Computed values

Sc$_3$Ti$_3$Ru$_2$Al$_4$ [I4/mmm, no. 139] by SevenNet-0 (machine-learned potential) -> polycrystalline shear modulus in the Voigt-Reuss-Hill approximation 23.51 GPa, polycrystalline Young's modulus (Hill) 65.70 GPa, highest phonon frequency at q = 0 for the cell used in the calculation 253.2 cm^-1, mixing enthalpy with respect to P4/mmm Sc$_3$RuAl$_2$ and P4/mmm Ti$_3$RuAl$_2$ 4.081 meV/atom, isotropic Poisson ratio (VRH) 0.397, polycrystalline longitudinal sound velocity 5.385 km s⁻¹
GaAlBSbP$_2$ [C2, no. 5] by MACE-MPA-0 (machine-learned potential) -> average volume per atom 19.9 A^3/atom